RPBE//rev-vdW-DF2 predicts that the reaction CH3CH2I* → C2H5* + I* on Mo(110) precovered with 1.1 PhMe per nm² (1.75 nm² cell) (remark: not checked against measurements) has a reaction energy at infinite separation of the adsorbed species of -1.70 eV.
DFT (r2SCAN) predicts that an O atom (bonded to 1 In, 1 Ga and 1 Zn; 3.30 Å from the defect) at an O vacancy with one H 2.1 Å away (charge -1; as H on metal; the missing O was bonded to 2 In, 1 Ga and 1 Zn; the metals nearest to the vacant site are In at 1.3 Å, In at 2.1 Å, Ga at 2.3 Å, Zn at 2.7 Å and Ga at 3.4 Å) in a-InGaZnO4 cooled at a rate of 3 × 10¹² K/s (remark: not checked against measurements; a learned potential made the glass; metals trap two of the electrons, and in HSE06 such forms are almost never as stable as charge +1; without the cell's charged background, about 0.2 eV higher per unit of positive charge; with the core hole its sign may differ) has an O 1s binding energy shift without final-state effects, relative to the O average in the defect-free film of -0.10 eV and an initial-state chemical shift of the O 1s XPS binding energy from the same atom's defect-free value of -0.15 eV.